[DFT-HSE06] HgBiSb [C2/m]: calculated band gap Eg = 0.0 eV
[DFT-HSE06] Bi7ScV24O72 [C2]: calculated band gap Eg = 3.9 eV
[DFT-HSE06] Pb4Sn11WTe16 [I4/mmm]: calculated band gap Eg = 0.0 eV
[r2SCAN+rVV10] NdAuSb2 [P4/nmm] (remark: 4f levels left out): calculated band gap Eg = 0.0 eV